Computed values

InGaO3 (R-3), (0001) surface, 9.4 Å film by DFT (PBEsol) -> electron affinity 4.57 eV
MoSSe (P6$_3$mc), freestanding sheet, number of layers: 1 by PBE+D3(BJ) (remark: doubtful) -> electron affinity 3.58 eV
BiSbTe$_3$ (C2/m), freestanding sheet, 2L by PBE+D3(BJ) -> electron affinity 4.35 eV
Al$_4$GeO$_8$ (C2/m), (001) surface, d$_{slab}$ = 22.7 Å by r2SCAN meta-GGA -> electron affinity 4.05 eV